Calculated properties

orthorhombic ZrSi2C3 (Imm2) (in the unit cell of TiSi2C3) was studied in HSE (remark: without LO-TO splitting), where its top zone-centre optical mode equals 891 cm-1.

tetragonal HfGeTe (P4/nmm) was studied in GGA-PBEsol (remark: without LO-TO splitting), where its top zone-centre optical mode equals 210 cm-1.